First-principles data

IrNiSn4 (101) surface (space group #123), 14.5 Å film | vdW-DF-C09 | work function: 4.21 eV
MgZnIn (space group P-6m2), (11-20) surface, 6.9 Å film | GGA-PBEsol | work function: 4.11 eV
CaMgYZn (space group F-43m), (110) surface, 7.8 Å film | r²SCAN | work function: 3.40 eV
GePdS3, In_{Pd} center in a sheet, 1 in 4 | HSE (remark: doubtful) | work function: 5.05 eV
AlBaGa3, (100) surface slab, about 11 Å thick | GGA-PBEsol | work function: 3.58 eV
TiSe2 (space group P63/mmc), sheet, 3 layers | rev-vdW-DF2 | work function: 5.59 eV
Pt4Ru5 (001) surface (space group #139), 3.8 Å film | GGA-PBEsol | work function: 5.53 eV
V2WB6 (space group P6/mmm), (10-10) surface, 4.5 Å film | TM | work function: 5.44 eV
titanium monotelluride (space group #129), 2D sheet, 4 layers | rVV10 | work function: 3.91 eV
GaMnRh2 (110) surface (space group #225), 8.4 Å film | HSE | work function: 4.51 eV
AsRhV, (100) surface slab, about 12 Å thick, with Sb for the outermost As | GGA-PBEsol (remark: doubtful) | work function: 4.15 eV
Pd8Cu2In (space group C2/m), (100) surface, 6.6 Å film | r2SCAN+SOC | work function: 4.77 eV
BaCo2Ge2 (100) surface (space group #139), 4.0 Å film | HSE (remark: doubtful) | work function: 4.46 eV
In6PtSr2 (10-10) surface (space group #164), 11.2 Å film | GGA-PBEsol | work function: 3.14 eV
NbNiRh (100) surface (space group #38), 17.3 Å film | HSE | work function: 4.40 eV
CuGaRhTa (110) surface (space group #216), 4.3 Å film | GGA-PBEsol | work function: 4.54 eV